DFT results

NiYScSiO6 (space group R3)
functional: DFT-LDA
net spin moment: 0.20 μ_B/atom

CdHg2ZnTeS3 (space group Amm2)
functional: MACE-MPA-0 (machine-learned potential)
bulk modulus K: 45 GPa

BeHg3TeS3 (space group R3m)
functional: PET-OMat-S (machine-learned potential)
E_form: -0.27 eV atom⁻¹

La2InGa3Al4 (space group Amm2)
functional: SevenNet-l3i5 (machine-learned potential)
average volume per atom: 21.6 Å³/atom